rhombohedral Ag2B2MnO6 [R-3], B-site Ge (GeB), 1 of 8 replaced by OFR2 → total magnetization of the cell 13 μB, largest single-site spin moment (m_max) 3.671 μB
orthorhombic Ta3Ru4Cu [Pmmm] by BEEF-vdW → electronic density of states near the Fermi level (within about 0.4 eV) 0.448 states/eV per atom
(101)-oriented tetragonal YScAg4 surface [P4/mmm], 10.0 Å thick by DFT (LDA) → electronic density of states near the Fermi level (within about 0.2 eV) 0.573 states/eV per atom
monoclinic MgY2HfO6 [P2_1/c] by DFT-HSE06 → computed band gap Eg 6.50 eV
(010)-oriented orthorhombic WMoIrAg surface [Pmm2], 6.7 Å thick by DFT-HSE06 → work function 5.00 eV
NaCl-type SnSe, Sn-site Co (CoSn), doped with 12.5% cobalt by DFT-PBEsol → lattice parameter a 5.844 Å, average distance from the dopant site to its 6 nearest neighbors 2.713 Å, change in average atomic volume -5.020 %
trigonal Ga2AlN2As [P3m1] by HISS → electronic density of states near the Fermi level (within about 0.4 eV) 0.051 states/eV per atom
monoclinic HfTi3C2Si2 [Pm], neutral vacancy on the Si sublattice (VSi) (10-fold site), 32 atoms per supercell by DFT-HSE06 → electronic density of states near the Fermi level (within about 0.4 eV) 0.333 states/eV per atom
monoclinic SrHOI [C2/m], neutral vacancy on the Sr sublattice (VSr), 32 atoms per supercell by N12 (remark: doubtful: the moment doesn't fit the electron count, so bands are partly filled on this k-mesh) → computed largest eigenvalue gap in the neighborhood of the Fermi level 3.895 eV, computed energy separation between the highest filled and lowest empty states 0.000 eV
cubic MgLaCuGa [F-43m], neutral antisite Ga on the Mg sublattice (GaMg), 32 atoms per supercell by DFT-HSE06 → electronic density of states near the Fermi level (within about 0.4 eV) 0.373 states/eV per atom
SrCaAgBi [F-43m], Sn substituting for Bi, 1 in 8 by DFT-HSE06 (remark: doubtful) → computed largest eigenvalue gap in the neighborhood of the Fermi level 0.280 eV, computed energy separation between the highest filled and lowest empty states 0.000 eV
InCrS3, sheet by DFT-PBEsol (remark: doubtful: this method may have relaxed the cell to another structure than the given one) → electron affinity χ 5.49 eV
rhombohedral LiMgH3 [R-3], Li-site Zn (ZnLi), 1 of 8 replaced by MGGAC (remark: doubtful: the moment doesn't fit the electron count, so bands are partly filled on this k-mesh) → computed largest eigenvalue gap in the neighborhood of the Fermi level 3.594 eV, computed energy separation between the highest filled and lowest empty states 0.000 eV
(11-20)-oriented rhombohedral CoPdGe2Si2 surface [R3m], 4.0 Å thick by SG4 → work function 4.45 eV
orthorhombic In4Ga11GeP4As12 [Imm2] by DFT-PBEsol → computed energy separation between the highest filled and lowest empty states 0.000 eV
hexagonal Hf6FeAs2 [P-62m] by DFT-PBEsol (remark: doubtful) → elastic stiffness c13 95.25 GPa, elastic stiffness c33 235.0 GPa
monoclinic ZrS2 [C2/m], neutral vacancy on the S sublattice (VS) (site 2 of 3), 36 atoms per supercell by r2SCAN+D3(BJ) (remark: doubtful: the moment doesn't fit the electron count, so bands are partly filled on this k-mesh) → total magnetization of the cell 1 μB, largest single-site spin moment (m_max) 0.157 μB
triclinic Cs3KH4S2Se2 [P1] by PBE0 → computed band gap Eg 4.55 eV
TlNiO3 [Pnma], (001) surface, 7.8 Å film by PBEsol+DMFT → largest long-lived d-shell local moment in the paramagnetic state 0.989 μB, maximum equal-time d-shell moment 1.415 μB
(110)-oriented cubic Mn3Co surface [Fm-3m], 6.0 Å thick by DFT-r2SCAN → magnetic moment per atom 3.34 μB/atom
(110)-oriented tetragonal Sc3HfCu2 surface [P4/mmm], 9.0 Å thick by HSEsol+SOC → computed band gap Eg 0.00 eV
orthorhombic TiIn [Pmma] by DFT (LDA) → electronic density of states near the Fermi level (within about 0.2 eV) 1.162 states/eV per atom
Bi2Te3-type In2Te3 [R-3m], Au substituting for In, 7.14% Au by r2SCAN+D3(BJ) → electronic density of states near the Fermi level (within about 0.4 eV) 0.341 states/eV per atom
monoclinic Pt3CuAl8 [C2/m], Pt-site Au (AuPt) (site 2 of 2), 1 of 9 replaced by TM (remark: doubtful: it includes the strain energy of another functional's geometry) → substitutional energy 1.25 eV
tetragonal Hf3Ge2 [P4/mbm], Ge-site Ru (RuGe), 1 of 12 replaced by optPBE-vdW → electronic density of states near the Fermi level (within about 0.4 eV) 0.700 states/eV per atom
(010)-oriented monoclinic ScVO4 surface [P2/c], 5.2 Å thick by HISS → electron affinity χ 4.42 eV
(110)-oriented tetragonal CaLaS2 surface [P4/mmm], 11.5 Å thick by r2SCAN+SOC → work function 1.81 eV
trigonal Mg3CuAl3Ge2 [P31m], neutral Mg self-interstitial (Mg(i)), 27 atoms per supercell by DFT (LDA) → electronic density of states near the Fermi level (within about 0.4 eV) 0.266 states/eV per atom
rhombohedral NiAgAl3 [R3m], neutral vacancy on the Ni sublattice (VNi), pure-element reservoirs, 35-atom supercell by PET-OMat-S (machine-learned potential) → defect formation energy 0.83 eV
(001)-oriented tetragonal FeCu8 surface [I4/mmm], 3.5 Å thick by DFT-PBEsol (remark: not the ground state) → surface energy per unit area 1.90 J/m²
(010)-oriented monoclinic Sc2InN3 surface [C2/c], 9.6 Å thick by DFT-PBEsol → surface energy per unit area 2.15 J/m²
BaVO3 [R-3m] by DFT-PBEsol → electronic density of states near the Fermi level (within about 0.4 eV) 0.366 states/eV per atom